Simulation summary

Within SevenNet-l3i5 (machine-learned potential), CsIrO2 [P-3m1] is found to have a lowest optical phonon at the zone centre (negative if imaginary) of 40.28 cm⁻¹.

CaB2Te4 [#66] was studied in DFT-PBEsol, where its lowest optical phonon at the zone centre (negative if imaginary) equals 41.97 cm⁻¹.

NaZnBi [#186] was studied in DFT-PBEsol, where its lowest optical phonon at the zone centre (negative if imaginary) equals 55.51 cm⁻¹.

Within DFT-r2SCAN, ordered GaP0.6As0.4 [#8] (at a pressure of 3 GPa) is found to have a lowest optical phonon at the zone centre (negative if imaginary) of 75.34 cm⁻¹, a mean electronic relative permittivity of 9.885 and a long-wavelength refractive index (mean over directions) of 3.144.

ZrMoS4 [Cm] was studied in GFN1-xTB (tight binding) (remark: doubtful: it relaxed to a cell whose proportions differ from the given one's by over 8%), where its lowest optical phonon at the zone centre (negative if imaginary) equals 96.70 cm⁻¹.

Within DFT-r2SCAN, Ga3BNAs3 [Amm2] is found to have a lowest optical phonon at the zone centre (negative if imaginary) of 78.75 cm⁻¹.

Sr2PtH4 [#139] was studied in DFT-PBEsol, where its lowest optical phonon at the zone centre (negative if imaginary) equals 86.01 cm⁻¹, its mean electronic relative permittivity equals 9.992 and its long-wavelength refractive index (mean over directions) equals 3.161.

Sc3Zn2Ga [P-3m1] was studied in PET-OMat-S (machine-learned potential), where its lowest optical phonon at the zone centre (negative if imaginary) equals 100.5 cm⁻¹.